Calculated properties

LiSrAlF6 (space group P312) | r²SCAN0 | calculated energy gap: 11.06 eV; vs experiment: LiSrAlF6 (P-31c): optical gap 10.4 eV (optical absorption edge)